Calculated properties

## V2CSb (R-3m)
r²SCAN results
sizes of spin moments (with spin-orbit coupling, V): 0.68 μB

## NiNa4I6F (Cm)
r2SCAN+U+rVV10 results
sizes of spin moments (with spin-orbit coupling, Ni): 1.52 μB